Calculated properties

EuPtGe (P213), (001) surface, 6.5 Å film by HSE06 → magnetization M 2.4 Bohr magnetons per atom
L12 trinickel silicide, substitutional gold impurity at the silicon site, 25% Au substitution by HSE06 → near-Fermi-level density of states (DOS, window half-width ≈ 0.4 eV) 0.367 states/eV per atom, spin polarization around the Fermi energy -25.54 %, total magnetization of the cell 6.602 μ_B, maximum atom-resolved spin moment 0.639 μ_B
tetragonal La2Ir4InGa3 (P-4m2, No. 115), substitutional ruthenium impurity at the iridium site (site 1 of 3), 12.5% Ru substitution by PBEsol → near-Fermi-level density of states (DOS, window half-width ≈ 0.4 eV) 0.521 states/eV per atom
Ti2Co3NiGe4 (C222) by r2SCAN → mean atomic volume 14 A^3/atom
tetragonal Hf3Fe2Cu (P4/mmm, No. 123) by PBEsol → mean atomic volume 15 A^3/atom
EuFe2P2 (I4/mmm), (101) surface, 7.1 Å film by r2SCAN → near-Fermi-level density of states (DOS, window half-width ≈ 0.2 eV) 0.663 states/eV per atom, spin polarization around the Fermi energy 35.11 %, maximum atom-resolved spin moment 6.810 μ_B
cubic Y3Fe4Ga4 (I-43m, No. 217) by PBEsol → elastic constant C44 40.82 GPa, maximum atom-resolved spin moment 1.032 μ_B, isotropic Poisson ratio (VRH) 0.319, polycrystalline longitudinal sound velocity 4.788 km s⁻¹, transverse sound velocity vt of the polycrystalline aggregate 2.470 km s⁻¹, θD^el 318.1 K
RuIr4Co3 (P4/mmm), (110) surface, 5.6 Å film by r2SCAN+rVV10 (remark: doubtful) → work function Φ 5.1 eV
monoclinic Ti2HfMoC4 (C2/m, No. 12), (010) facet, d_slab = 4.6 Å by PBEsol → near-Fermi-level density of states (DOS, window half-width ≈ 0.2 eV) 0.485 states/eV per atom
tetragonal La2ScZn (P4mm, No. 99), (110) facet, d_slab = 10.0 Å by PBEsol → near-Fermi-level density of states (DOS, window half-width ≈ 0.2 eV) 1.207 states/eV per atom
sulphotsumoite (Bi3Te2S), substitutional lithium impurity at the bismuth site (next to 6 Te), substituted fraction x = 1/18 by r2SCAN+rVV10 (remark: doubtful) → ΔE_sub -0.9 eV
orthorhombic SrAl4Ga2 (Pmm2, No. 25) by PBEsol → theoretical energy band gap 0.0 eV
orthorhombic digallium pentatelluride (Cmc2_1, No. 36) by r2SCAN+D3(BJ) → average electron effective mass 0.30 m0
h-BN (P63/mmc), sheet, 5 layers by rev-vdW-DF2 → ionisation energy 6.0 eV
Os2SiGe (P21) by SevenNet-0 (machine-learned potential) → transverse sound velocity vt of the polycrystalline aggregate 1.681 km s⁻¹, θD^el 234.0 K
rhombohedral Ga4P3Sb (R3m, No. 160) by HSE06 → theoretical widest DOS gap near the Fermi level EF 0.573 eV, theoretical E_gap (HOMO-LUMO) 0.573 eV
orthorhombic Ti3NTe (Cmcm, No. 63), substitutional zirconium impurity at the titanium site (site 2 of 2), substituted fraction x = 1/18 by r2SCAN → ΔE_sub 0.0 eV
tetragonal Sc2NbZn (P4/mmm, No. 123), (110) facet, d_slab = 4.3 Å by r2SCAN → near-Fermi-level density of states (DOS, window half-width ≈ 0.2 eV) 0.865 states/eV per atom
hexagonal Y6MnSn2 (P-62m, No. 189), (10-10) facet, d_slab = 7.0 Å by PBEsol → magnetization M 0.0 Bohr magnetons per atom
Mg2LaAu4Zn (R-3m), (11-20) surface, 4.5 Å film by r2SCAN+D3(BJ)-ATM → work function Φ 3.9 eV
MgZn3O4 (I4/mmm), neutral Mg vacancy, 40-atom cell by LDA (remark: doubtful) → total magnetization of the cell 0.000 μ_B
LaRu2B2, (010) film, about 9 Å thick, with Y for the outermost La by HISS → work function Φ 4.1 eV
CaScNi2Al4 (Amm2), (010) surface, 8.0 Å film by PET-OMat-S (machine-learned potential) → surface energy per unit area 1.4 J m-2
LaCrAs2, (11-20) slab, about 8 Å thick, orientation given in the ordered crystal's axes, with yttrium in place of the outermost lanthanum by LDA → theoretical energy band gap 0.0 eV
LaAgZn2 (Fm-3m), neutral Zn vacancy, 32-atom cell, from the pure elements by PBEsol (remark: doubtful) → E_f 0.6 eV
trigonal PbMn2O6 (P-31m, No. 162) by HSE12s (remark: not the ground state) → maximum atom-resolved spin moment 2.794 μ_B
orthorhombic Ba2Mg4Sn3Ge (C222, No. 21), substitutional gold impurity at the magnesium site (site 3 of 3), substituted fraction x = 1/12 by vdW-DF2 → near-Fermi-level density of states (DOS, window half-width ≈ 0.4 eV) 0.343 states/eV per atom
Ru4Rh3 (P63/m), (0001) surface, 8.5 Å film by HSE12 → theoretical energy band gap 0.0 eV
HfZrMoIr (F-43m), (110) surface, 11.5 Å film by r2SCAN+SOC → work function Φ 4.2 eV
tetragonal RuIr5 (P4/mmm, No. 123), (110) facet, d_slab = 3.8 Å by r2SCAN → surface energy per unit area 3.2 J m-2
Ti2TaZn (P4/mmm) by PBEsol+DMFT → largest paramagnetic-state d-shell local moment at long times 0.220 μ_B, maximum instantaneous local moment of a d shell 1.674 μ_B, quasiparticle mass enhancement 1.148
FeCoP4 (P2/m), neutral P vacancy (next to 1 Co, 2 Fe and 1 P), 24-atom cell by PBEsol+DMFT → largest paramagnetic-state d-shell local moment at long times 0.337 μ_B, maximum instantaneous local moment of a d shell 1.599 μ_B